DFT results

Sc5Co2Rh (I4/mcm) / r²SCAN / V<sub>zz</sub>(Co) 1.87 ×10²¹ V/m² / EFG asymmetry (Co) 0.53 / Co NQCC (absolute value) 19.0 MHz / Co NQR frequency ν<sub>NQR</sub> (highest line) 3.96 MHz / V<sub>zz</sub>(Rh) -7.71 ×10²¹ V/m² / EFG asymmetry (Rh) 0.00
AgMnSeF2 (P4/mmm) / r²SCAN / m(Mn) 3.69 μ_B / m(Se) -0.06 μ_B / m(F) 0.06 μ_B
Ni2 Pd1 Sc4 (R-3m) / r²SCAN / mean atoms-in-molecules (AIM) basin volume for Sc 12.4 Å3 / mean atoms-in-molecules (AIM) basin volume for Ni 26.5 Å3 / mean atoms-in-molecules (AIM) basin volume for Pd 23.9 Å3
Nb1 O6 Ta2 (P4<sub>2</sub>/mnm) / r²SCAN / volume per atom 12 Å³/atom